Calculated properties

Crystal & Symmetry & Theory & Remark & Result \\
\hline
Zr$_{2}$TiSe$_{6}$ & C2/m & r2SCAN with spin–orbit coupling & The undoped crystal's own electrons and holes change the coefficient by 10 μV/K or more up to 10¹⁹ per cm³ at 300 K, up to 10²⁰ at 600 K and up to 10²⁰ at 900 K, and the second set's often at heavier doping and lower temperature too. Those values hang on the gap, and on giving electrons and holes the same relaxation time. r2SCAN usually makes a gap too narrow. HSE06 gives these bands a gap of 0.47 eV & Seebeck coefficient S of the undoped material in its most conductive direction at 300 K 12 μV K⁻¹; Seebeck coefficient S of the undoped material in its most conductive direction at 600 K -28 μV K⁻¹; Seebeck coefficient S of the undoped material in its most conductive direction at 900 K -28 μV K⁻¹; 300 K undoped thermopower along the axis of second-highest σ 138 μV K⁻¹; 600 K undoped thermopower along the axis of second-highest σ 89 μV K⁻¹; 900 K undoped thermopower along the axis of second-highest σ 76 μV K⁻¹ \\
InSiTe$_{3}$ & P$\bar{3}$1m & HSE06 with spin–orbit coupling & - & undoped thermopower at 600 K with ∇T along a 77 μV K⁻¹; undoped thermopower at 900 K with ∇T along a -64 μV K⁻¹; intrinsic c-axis thermopower at 600 K -506 μV K⁻¹; intrinsic c-axis thermopower at 900 K -318 μV K⁻¹ \\